Simulation summary

| Crystal | System | Method | Remark | Franck–Condon relaxation energy in charge state 0 after a vertical transition from charge state -1 [eV] | Huang–Rhys factor in charge state 0, starting from the geometry of charge state -1 | Effective harmonic phonon energy of the q = 0 potential energy curve in the 0/-1 configuration coordinate diagram [meV] | Franck–Condon relaxation energy in charge state -1 after a vertical transition from charge state 0 [eV] | Huang–Rhys factor in charge state -1, starting from the geometry of charge state 0 | Effective harmonic phonon energy of the q = -1 potential energy curve in the 0/-1 configuration coordinate diagram [meV] |
|---|---|---|---|---|---|---|---|---|---|
| monoclinic HfO<sub>2</sub> | O-site N complexed with O-site N (N<sub>O</sub>–N<sub>O</sub>), O sites: CN = 3 to Hf, d<sub>avg</sub> = 2.08 Å, and CN = 3 to Hf, d<sub>avg</sub> = 2.08 Å, M = 0 μB (q = 0), 1 μB (q = -1), metastable at q = -1 | HISS | it has rearranged away from the named sites; one charge is never the lowest (negative U); such values missed their lab check | 1.41 | 48 | 25 | 1.19 | 40 | 25 |